First-principles data

[DFT-r2SCAN] Sr₂In₂Ga (space group C2/m, #12): permittivity at 633 nm (ε1) = 2.3, permittivity at 633 nm (ε2) = 25
[r2SCAN+rVV10] C₁₃H₁₆N₂O₂S (space group P1̄, #2): hole mass (at 7° from [10−1]) = 7.1 m_e, hole mass (at 14° from [101]) = 31 m_e
[r2SCAN+rVV10] ZnIn2Po4 (space group I-4): field gradient Vzz (Zn) = -0.54 ×10²¹ V/m², field gradient's asymmetry (Zn) = 0.00, quadrupole coupling size (Zn) = 1.58 MHz, highest NQR line (Zn) = 0.475 MHz, field gradient Vzz (Po) = -49.4 ×10²¹ V/m², field gradient's asymmetry (Po) = 0.38
[DFT-r2SCAN] CaCe2RhPt2Pb3 (space group Amm2): sizes of spin moments (with spin-orbit coupling, Ce) = 0.87 μB
[DFT-r2SCAN] Ca4SbAsO (space group I4mm): electron mass (in the ab plane) = 0.22 m_e, electron mass (along c) = 1.1 m_e
[DFT-r2SCAN] K₂Y(CO₃)(PO₄) (space group P2₁/m, #11): field gradient Vzz (K) = -1.27 ×10²¹ V/m², field gradient's asymmetry (K) = 0.22, quadrupole coupling size (K) = 1.86 MHz, highest NQR line (K) = 0.936 MHz, field gradient Vzz (Y) = 3.55 ×10²¹ V/m², field gradient's asymmetry (Y) = 0.33
[DFT-r2SCAN] Ti₃GaB₄ (space group Pmmm, #47): mean Bader basin volume (Ti) = 9.1 Å³, mean Bader basin volume (Ga) = 16.7 Å³, mean Bader basin volume (B) = 9.3 Å³
[DFT-r2SCAN] Rb4Zr6CCl18 (space group C2/m): r2SCAN gap without the coupling = 1.40 eV
[r2SCAN+U] Zn₂MnO₃ (space group Cc, #9): mean Bader charge (Zn) = 1.27 e, mean Bader charge (Mn) = 1.44 e, mean Bader charge (O) = -1.33 e
[r2SCAN+U] RbLiUCl₆ (space group P3̄1c, #163): volume = 32.4 Å³ per atom
[DFT-r2SCAN] RbHgClF₂ (space group P4/mmm, #123): calculated least direct gap with spin-orbit coupling = 2.70 eV
[DFT-r2SCAN] Mg₁₅Al (space group P6̄m2, #187): plasma frequency = 5.94 eV, rms Fermi velocity = 8.89 ×10⁵ m/s, resistivity times mean free path = 13.2 ×10⁻¹⁶ Ω m², lowest plasma frequency = 5.91 eV, highest plasma frequency = 6.00 eV, resistivity times mean free path along best axis = 13.1 ×10⁻¹⁶ Ω m²